Calculated properties

| compound | symmetry | system | method | lowest optical phonon at the zone centre (negative if imaginary) [cm⁻¹] |
|---|---|---|---|---|
| trigonal NaMgCuF6 | P312 | - | GGA-PBEsol | 126.5 |
| triclinic BeAg2GeTe3Se | P1 | -1.5% (001) biaxial strain | r²SCAN | 28.64 |